Simulation summary

G0W0 from HSE06 gives ZnTe (F-43m) (start: HSE06) a minimum direct gap minus fundamental gap (G0W0 on HSE06) of 0.00 eV.